DFT results

According to PBE0, ordered Zn0.5Hg0.5S0.25Se0.5Te0.25 (Pmm2) (remark: doubtful: it includes the strain energy of another functional's geometry) has an E_mix (ref. Hg4SSe2Te and Zn4SSe2Te, both Pmm2) of 14.87 meV per atom.